{"compound": "interstitial Tl in a-SiCN:H with 39 at.% H", "system": "q = 0, average of the lowest-energy sites of the cells", "method": "r2SCAN meta-GGA", "remark": "this method missed its lab check; the glass is a bond-switching model", "nearest-neighbor distance of Tl [Å]": 2.59}
{"compound": "interstitial Tl in amorphous Si₃N₄", "system": "q = +1, average of the lowest-energy sites of the cells", "method": "r2SCAN meta-GGA", "remark": "this method missed its lab check; a learned potential made the glass; the guest binds to a flaw of the glass in some cells", "nearest-neighbor distance of Tl [Å]": 2.50}